Simulation summary

Calculations on the (110) facet of Cs2HfI4Br2 (Imm2, orthorhombic) with band alignment in G0W0 (on r2SCAN's bands) (remark: about 0.4 eV more on a face of like energy) yield an E(O2/H2O) − E_VBM (G0W0, pH 7) of 1.74 eV.